Simulation summary

thermal Al3Ta ALD with the TaCl5–Al(N(CH3)2)3–H2 pulse sequence on the Al-terminated Al3Ta(110) starting surface, doses: 10 Pa for 2 s then 100 Pa for 10 s then 100 Pa for 10 s, with 5 s purges | a mean-field microkinetic model on RPBE//rev-vdW-DF2 (worse than guessing on published processes) (remark: this model missed its lab check; saturation is unsure, as dense layers rebuild the surface; no growth of Al3Ta; that may be false, as this functional puts deposition too far uphill) | net growth per cycle of aluminum at a deposition temperature of 200 °C 0.00 atoms/nm² | net growth per cycle of tantalum at a deposition temperature of 200 °C 0.00 atoms/nm²
the gas-phase reaction InCl2(NHEt) → InHCl2 + HN=CHMe | PBE0-D3(BJ) (remark: not checked against measurements) | single-step enthalpy barrier at 298 K 142.7 kJ/mol | molar entropy of activation for one step at 298 K and 1 bar -12 J/(mol K)
(Zn, Ge)-codoped w-GaN with Zn on 8.33% and Ge on 8.33% of cation sites, cell and ions relaxed to zero stress, single Ga40Zn4Ge4N48 SQS cell | HSE06 (remark: not checked against measurements) | electromechanical coupling factor kt² 1.4 %
potarite (HgPd) (P4/mmm), structure optimized with r2SCAN | PBEsol | ⟨v_F⟩ 10.8 ×10⁵ m/s
gaseous Ti(MeCp)I3, name: triiodo(methylcyclopentadienyl)titanium | ωB97M-V//ωB97X-D3(BJ) (remark: not checked against measurements) | vertical IE 8.51 eV | first adiabatic ionization energy (cation relaxes to a rearranged structure) 8.31 eV
low-density amorphous InGaZnO4 (5.53 g/cm³), O atom (bonded to 2 Ga and 1 Zn; 2.89 Å from the defect) at interstitial H (charge -1; as H on metal; nearest metals Ga at 1.5 Å, Ga at 2.5 Å, Ga at 2.6 Å, Zn at 3.2 Å and Ga at 3.4 Å) | r2SCAN (remark: such values missed their lab check; a learned potential made the glass; usually not the lowest form at this charge; includes a lasting rearrangement of the glass) | oxygen-17 quadrupolar coupling C_Q 6.18 MHz | quadrupole asymmetry parameter η 0.30
bare TiN(100) surface, reaction Hf(NMe2)4 → C8H23HfN4* + H* (by C-H scission, on the surface's metal atoms; Hf(NMe2)4 = tetrakis(dimethylamido)hafnium) at a full inhibitor layer of pyridine (bound by pyridine → C5H4N* + ½ H2; 4.5 per nm²), less one molecule per cell,, 10 Pa gas pressure, 1.78 nm² cell | transition-state theory on rev-vdW-DF2//r2SCAN+rVV10 (remark: not checked against measurements; a higher saddle may lie on the way; with estimated vibrations) | log10 of the rate constant of the reverse reaction in s⁻¹ at 250 °C 12.1 | decadic logarithm of the reaction probability per incident molecule at 250 °C -29.6
bare molybdenum(110), reaction Mo(CO)6 → Mo(CO)5* + CO* at a full inhibitor layer of trimethoxy(phenyl)silane (bound by SiPh(OMe)3 → SiC9H13O3* + ½ H2; 1.3 per nm²), 10 Pa gas pressure, 1.54 nm² cell | transition-state theory on r2SCAN+rVV10 (remark: not checked against measurements; from a constrained structure, not a true saddle; with estimated vibrations) | log10 of the site-normalized net reaction rate in s⁻¹ at 150 °C, with competing channels neglected 4.2 | log10 of the site-normalized net reaction rate in s⁻¹ at 250 °C, with competing channels neglected 4.2 | log10 of the site-normalized net reaction rate in s⁻¹ at 350 °C, with competing channels neglected 4.1
gaseous IrMeCl3, name: trichloro(methyl)iridium | ωB97M-V//ωB97X-D3(BJ) (remark: not checked against measurements; a ground state's spin is unsure) | adiabatic electron affinity EA_ad 3.48 eV | vertical electron detachment energy of the anion 3.68 eV
HI–ScSi(010) adsorption system (scandium/silicon surface termination, Miller indices in the c < a < b setting) | r2SCAN+rVV10//rev-vdW-DF2 (remark: the same calculation in rev-vdW-DF2 missed its lab check on binding energies) | ΔG of adsorption at 200 °C and a pressure of 10 Pa, harmonic adsorbate model 0.37 eV | ΔG of adsorption at 300 °C and a pressure of 10 Pa, harmonic adsorbate model 0.58 eV | ΔG of adsorption at 400 °C and a pressure of 10 Pa, harmonic adsorbate model 0.80 eV
TaSi2 (P6222), randomly placed Si atoms on Ta sites, 5.8 per 100 lattice sites, or 17% of the Ta sites | PBEsol (remark: many defects may have changed form on relaxing) | typical nearest-neighbour Ta–Ta separation 3.20 Å | typical shortest Ta–Si distance for each Ta atom 2.59 Å | typical nearest-neighbour Si–Si separation 2.53 Å
Co (P63/mmc), interstitial N, ferromagnetic, under 1 bar each of NH3 and H2, if no compound forms | PBEsol on rescaled RPBE geometries (remark: the same calculation in RPBE missed its lab check on heats of solution) | log10 of the equilibrium concentration of dissolved N in atoms per host atom at 100 °C -12.6 | log10 of the equilibrium concentration of dissolved N in atoms per host atom at 400 °C -6.4 | log10 of the equilibrium concentration of dissolved N in atoms per host atom at 800 °C -3.4
a parallel bilayer of WS2 on MoS2 with its upper layer shifted 1/6 of the cell's long diagonal from AbA AbA stacking, sites lettered from the bottom, anions in capitals, strained to a common lattice, AbA BcB is at 1/3 | r2SCAN+rVV10 (remark: not checked against measurements) | total energy referenced to the AbA BcB-stacked structure 41.82 meV per unit cell | interlayer gap Δz between the interfacial atomic planes 3.466 Å | potential step (top vacuum minus bottom vacuum) 11.1 mV
clean 2×1-reconstructed Si(001) surface with one C impurity just beneath the reaction site, reaction BH3(g) → BH2* + H* (dissociative adsorption) at the two atoms of one dimer (bare Si and bare Si), slab model with a 2.36 nm² lateral cell | transition-state theory on HSE06-D3(BJ)//r2SCAN+rVV10 (remark: r2SCAN+rVV10 missed its lab check on barriers) | base-10 logarithm of the rate constant (s⁻¹) at 400 °C, with the adsorbed state as the initial state 11.5 | base-10 logarithm of the rate constant (s⁻¹) at 600 °C, with the adsorbed state as the initial state 11.8 | base-10 logarithm of the rate constant (s⁻¹) at 800 °C, with the adsorbed state as the initial state 12.0 | base-10 logarithm of the rate constant (s⁻¹) at 1000 °C, with the adsorbed state as the initial state 12.1
gaseous Ru(allyl)I, name: (allyl)iodoruthenium | ωB97M-V//ωB97X-D3(BJ) | ΔE_relax (anion, neutral geometry → anion geometry) -0.09 eV
SiH4 adsorbed on GaN(0001), with H on three in four of the top Ga atoms, adsorbed without dissociation, 0.95/nm² | rev-vdW-DF2//r2SCAN+rVV10 (remark: not checked against measurements; the slab has an unscreened polarization field) | binding energy to the surface (negative if bound) -0.54 eV